LaFeSi2 in P-1 was studied in r²SCAN, where its number of 5d electrons per lanthanum atom in filled states equals 2.4, its normalized first moment of the occupied La 5d projected density of states about EF equals -2.72 eV, its number of 4f electrons per lanthanum atom in filled states equals 0.2, its normalized first moment of the occupied La 4f projected density of states about EF equals -1.85 eV, its number of 3d electrons per iron atom in filled states equals 6.9 and its normalized first moment of the occupied Fe 3d projected density of states about EF equals -2.19 eV.
C12H16OSi in P21 was studied in r²SCAN+rVV10, where its number of 1s electrons per hydrogen atom in filled states equals 0.6, its centroid of the occupied H 1s PDOS (E_VBM = 0) equals -5.06 eV, its number of 3p electrons per silicon atom in filled states equals 1.5, its centroid of the occupied Si 3p PDOS (E_VBM = 0) equals -2.99 eV, its number of 2p electrons per carbon atom in filled states equals 3.0 and its centroid of the occupied C 2p PDOS (E_VBM = 0) equals -4.55 eV.
Li4Cr2(HPO4)3(PO4) in P1 was studied in r²SCAN+U, where its number of 2p electrons per oxygen atom in filled states equals 4.9 and its centroid of the occupied O 2p PDOS (E_VBM = 0) equals -5.90 eV.
La2AlN3 in C2/c was studied in r²SCAN, where its number of 5d electrons per lanthanum atom in filled states equals 1.4, its centroid of the occupied La 5d PDOS (E_VBM = 0) equals -1.87 eV, its number of 4f electrons per lanthanum atom in filled states equals 0.2, its centroid of the occupied La 4f PDOS (E_VBM = 0) equals -1.11 eV, its number of 3p electrons per aluminum atom in filled states equals 0.9 and its centroid of the occupied Al 3p PDOS (E_VBM = 0) equals -3.27 eV.
Within r²SCAN+rVV10, Y6PtSb2 in P-62m is found to have a number of 4d electrons per yttrium atom in filled states of 2.1, a normalized first moment of the occupied Y 4d projected density of states about EF of -1.96 eV, a number of 5d electrons per platinum atom in filled states of 8.9, a normalized first moment of the occupied Pt 5d projected density of states about EF of -3.66 eV, a number of 5s electrons per antimony atom in filled states of 1.5 and a normalized first moment of the occupied Sb 5s projected density of states about EF of -9.93 eV.
Within r²SCAN+U, Ba2YCu2InO7 in P4/mmm is found to have a number of 5s electrons per indium atom in filled states of 0.8, a centroid of the occupied In 5s PDOS (E_VBM = 0) of -4.46 eV, a number of 5p electrons per indium atom in filled states of 0.8, a centroid of the occupied In 5p PDOS (E_VBM = 0) of -2.40 eV, a number of 2p electrons per oxygen atom in filled states of 5.1 and a centroid of the occupied O 2p PDOS (E_VBM = 0) of -2.24 eV.
Sr3Ag3Zn2 in Cmcm was studied in r²SCAN, where its number of 4d electrons per silver atom in filled states equals 9.9, its normalized first moment of the occupied Ag 4d projected density of states about EF equals -5.07 eV, its number of 3d electrons per zinc atom in filled states equals 10 and its normalized first moment of the occupied Zn 3d projected density of states about EF equals -7.49 eV.
Au6ZnBi in P4/mmm was studied in r²SCAN, where its number of 6p electrons per bismuth atom in filled states equals 3.4 and its normalized first moment of the occupied Bi 6p projected density of states about EF equals -3.85 eV.
Rb5O2Cl in I4/mcm was studied in r²SCAN+rVV10, where its number of 4p electrons per rubidium atom in filled states equals 6.0, its centroid of the occupied Rb 4p PDOS (E_VBM = 0) equals -11.30 eV, its number of 2p electrons per oxygen atom in filled states equals 5.4, its centroid of the occupied O 2p PDOS (E_VBM = 0) equals -0.35 eV, its number of 3p electrons per chlorine atom in filled states equals 5.8 and its centroid of the occupied Cl 3p PDOS (E_VBM = 0) equals -4.28 eV.
Within r²SCAN, NiIrZnGa in F-43m is found to have a number of 3d electrons per nickel atom in filled states of 9.0, a normalized first moment of the occupied Ni 3d projected density of states about EF of -2.03 eV, a number of 5d electrons per iridium atom in filled states of 8.3, a normalized first moment of the occupied Ir 5d projected density of states about EF of -3.20 eV, a number of 3d electrons per zinc atom in filled states of 9.9 and a normalized first moment of the occupied Zn 3d projected density of states about EF of -7.71 eV.
Within r²SCAN, Sr4Pd5ZnP6 in Immm is found to have a number of 4d electrons per palladium atom in filled states of 9.3, a normalized first moment of the occupied Pd 4d projected density of states about EF of -3.48 eV, a number of 3d electrons per zinc atom in filled states of 10, a normalized first moment of the occupied Zn 3d projected density of states about EF of -7.87 eV, a number of 3p electrons per phosphorus atom in filled states of 4.1 and a normalized first moment of the occupied P 3p projected density of states about EF of -3.79 eV.
AgAsSe2 in P3m1 was studied in r²SCAN+rVV10, where its number of 4d electrons per silver atom in filled states equals 9.8, its centroid of the occupied Ag 4d PDOS (E_VBM = 0) equals -3.78 eV, its number of 4s electrons per arsenic atom in filled states equals 1.8, its centroid of the occupied As 4s PDOS (E_VBM = 0) equals -11.24 eV, its number of 4p electrons per arsenic atom in filled states equals 2.9 and its number of 4p electrons per selenium atom in filled states equals 4.5.